transition-state theory on rev-vdW-DF2//r2SCAN+rVV10 run on bare β-Si3N4(0001), reaction SiH(NMe2)3 → SiH(NMe2)2* + NMe2* (dissociative adsorption), 1.50 nm² supercell (remark: r2SCAN+rVV10 missed its lab check on barriers; a higher saddle may lie on the way) finished: decadic logarithm of the unimolecular rate constant (s⁻¹) for reaction of the adsorbed complex at 100 °C = -0.9, decadic logarithm of the unimolecular rate constant (s⁻¹) for reaction of the adsorbed complex at 200 °C = 2.2, decadic logarithm of the unimolecular rate constant (s⁻¹) for reaction of the adsorbed complex at 300 °C = 4.2, decadic logarithm of the unimolecular rate constant (s⁻¹) for reaction of the adsorbed complex at 400 °C = 5.6
transition-state theory on HSE06-D3(BJ)//r2SCAN+rVV10 run on amorphous SiO₂ with a surface OH density of 4.1 nm⁻², reaction (O)2Ta(NMe2)3* + H2O → (O)2Ta(NMe2)2(OH)* + HNMe2 (co-reactant's ligand exchange; following O-H* + Ta(NMe2)5 → O-Ta(NMe2)4* + HNMe2 and then O-H* + O-Ta(NMe2)4* → (O)2Ta(NMe2)3* + HNMe2; the grafted Ta is bonded to two O of the surface), 1.45 nm² supercell (remark: r2SCAN+rVV10 missed its lab check on barriers; a higher saddle may lie on the way; one patch of a glass that a learned potential made) finished: decadic logarithm of the unimolecular rate constant (s⁻¹) for reaction of the adsorbed complex at 300 °C = 7.3, decadic logarithm of the unimolecular rate constant (s⁻¹) for reaction of the adsorbed complex at 400 °C = 8.0
transition-state theory on r2SCAN+rVV10 run on otherwise clean Si0.5Ge0.5(001)-2×1, strained to the lattice of Si (−2.0%), reaction OH* → O* + H* (decomposition of an adsorbed fragment; the group's H moves to a surface Si atom that is two bonds from its site, and its O atom bonds to a surface Ge atom that is bonded to its site) at the two atoms of one dimer (Si-OH and Si-H), 2.36 nm² cell (remark: this method missed its lab check on barriers; one random arrangement of the alloy) finished: log10 of k in 1/s for the activated step at a temperature of 400 °C = 2.0, log10 of k in 1/s for the activated step at a temperature of 600 °C = 4.4, log10 of k in 1/s for the activated step at a temperature of 800 °C = 6.0, log10 of k in 1/s for the activated step at a temperature of 1000 °C = 7.0
transition-state theory on rev-vdW-DF2//r2SCAN+rVV10 run on otherwise Cl-covered Si(001)-2×1, reaction GeH3SiH3(g) → GeH3* + SiH3* (dissociative adsorption) at the two atoms of one dimer (bare Si and bare Si), 2.36 nm² cell (remark: r2SCAN+rVV10 missed its lab check on barriers; a lower path may exist) finished: decadic logarithm of the unimolecular rate constant (s⁻¹) for reaction of the adsorbed complex at 800 °C = 8.6, decadic logarithm of the unimolecular rate constant (s⁻¹) for reaction of the adsorbed complex at 1000 °C = 9.3
transition-state theory on r2SCAN+rVV10 run on hydroxylated α-Al2O3(0001), with 15.3 bridging OH per nm², reaction O-H* + Mn(iPr-amd)2 → O-Mn(iPr-amd)* + HiPr-amd (first ligand exchange; iPr-amd = N,N'-diisopropylacetamidinato), 1.37 nm² cell (remark: this method missed its lab check on barriers; crowded by its periodic images; the products lie above the transition state) finished: log k (base 10, s⁻¹) referenced to the adsorbed state, T = 100 °C = 9.8, log k (base 10, s⁻¹) referenced to the adsorbed state, T = 200 °C = 10.5, log k (base 10, s⁻¹) referenced to the adsorbed state, T = 300 °C = 10.9, log k (base 10, s⁻¹) referenced to the adsorbed state, T = 400 °C = 11.2
transition-state theory on RPBE//r2SCAN+rVV10 run on otherwise clean (101̄0)-oriented InN surface, reaction C2H5* + H* → C2H6(g) (recombinative desorption) at two top atoms that face each other across a trough (In-C2H5 and N-H), 1.61 nm² surface cell (remark: r2SCAN+rVV10 missed its lab check on barriers; this method's largest rise lies between other states) finished: base-10 logarithm of the rate constant (s⁻¹) at 400 °C, with the start of the path as the reference state = 1.4, base-10 logarithm of the rate constant (s⁻¹) at 550 °C, with the start of the path as the reference state = 3.5, base-10 logarithm of the rate constant (s⁻¹) at 700 °C, with the start of the path as the reference state = 5.0
transition-state theory on r2SCAN+rVV10 run on Ge(111), with one H on each top Ge atom, etch step (*Ge)GeH2Cl + HF(g) + H2O(g) → *GeH + GeH2ClF(g) + H2O(g) (HF breaking the last Ge-Ge back bond, with H2O as the proton's relay), 1.25 nm² cell (remark: this method missed its lab check on barriers; a barrierless path may exist) finished: decadic logarithm of the barrier-crossing rate constant in s⁻¹ from the adsorbed state at 25 °C = -15.1, decadic logarithm of the barrier-crossing rate constant in s⁻¹ from the adsorbed state at 250 °C = -4.1, decadic logarithm of the barrier-crossing rate constant in s⁻¹ from the adsorbed state at 600 °C = 1.6
transition-state theory on ωB97M-V//r2SCAN+rVV10 run on amorphous InGaZnO₄ with 6.9 OH/nm², reaction O-SiHCl2* + H2O → O-SiHCl(OH)* + HCl (co-reactant's ligand exchange; following O-H* + SiHCl3 → O-SiHCl2* + HCl; the grafted Si is bonded to one O of the surface), 1.16 nm² surface cell (remark: r2SCAN+rVV10 missed its lab check on barriers; a higher saddle may lie on the way; a lower path may exist; one patch of a glass that a learned potential made) finished: log k (base 10, s⁻¹) referenced to the adsorbed state, T = 300 °C = 2.6, log k (base 10, s⁻¹) referenced to the adsorbed state, T = 400 °C = 4.0
transition-state theory on HSE06-D3(BJ)//r2SCAN+rVV10 run on hydroxylated TiO₂ (anatase) (001), 4.7 terminal OH/nm^2, reaction O-H* + Sn(NMe2)4 → O-Sn(NMe2)3* + HNMe2 (first ligand exchange), 1.28 nm² surface cell (remark: r2SCAN+rVV10 missed its lab check on barriers; a barrierless path may exist; a higher saddle may lie on the way; the saddle covers only a later part of the step) finished: base-10 logarithm of the rate constant (s⁻¹) at 100 °C, with the start of the path as the reference state = 12.0
transition-state theory on r2SCAN+rVV10 run on clean W(110), reaction OH* → O* + H* (ligand's decomposition on a metal; following H2O → OH* + H), 1.13 nm² surface cell (remark: not checked against measurements) finished: log10 of k in 1/s for the activated step at a temperature of 100 °C = 7.7, log10 of k in 1/s for the activated step at a temperature of 200 °C = 8.9, log10 of k in 1/s for the activated step at a temperature of 300 °C = 9.6, log10 of k in 1/s for the activated step at a temperature of 400 °C = 10.2
transition-state theory on rev-vdW-DF2//r2SCAN+rVV10 run on (110)-oriented GaP surface, otherwise free of adsorbates, reaction CH3* + H* → CH4(g) (recombinative desorption) at two bonded surface atoms (Ga-CH3 and P-H), 1.25 nm² supercell (remark: r2SCAN+rVV10 missed its lab check on barriers; a higher saddle may lie on the way) finished: decimal log of the per-second rate constant for surmounting the reaction barrier at 400 °C = 0.2, decimal log of the per-second rate constant for surmounting the reaction barrier at 550 °C = 2.5, decimal log of the per-second rate constant for surmounting the reaction barrier at 700 °C = 4.0
transition-state theory on r2SCAN+rVV10 run on H-passivated Si(111), reaction Cl(g) + H* → HCl(g) (abstraction by a radical) at a surface Si atom, 1.15 nm² supercell (remark: this method missed its lab check on barriers; a lower path may exist; a state is metallic, and so sensitive to the k-mesh; other bonds change too; the surface has already gained unpaired spins) finished: decadic logarithm of the unimolecular rate constant (s⁻¹) for reaction of the adsorbed complex at 400 °C = 8.4, decadic logarithm of the unimolecular rate constant (s⁻¹) for reaction of the adsorbed complex at 600 °C = 9.6, decadic logarithm of the unimolecular rate constant (s⁻¹) for reaction of the adsorbed complex at 800 °C = 10.4, decadic logarithm of the unimolecular rate constant (s⁻¹) for reaction of the adsorbed complex at 1000 °C = 10.9